We ran PBEsol on BaCa3O4 in Cmmm (at 6 GPa) and found that its volume is 14.6 Å³/atom.
We ran r2SCAN on rhombohedral Cd3MgS2Se2 in R3m and found that its elastic constant C13 is 38.76 GPa, its elastic constant C33 is 90.63 GPa, its elastic constant C44 is 14.35 GPa, its Poisson's ratio (Hill average) is 0.362, its longitudinal speed of sound in a polycrystal is 4.117 km/s and its transverse speed of sound in a polycrystal is 1.913 km/s.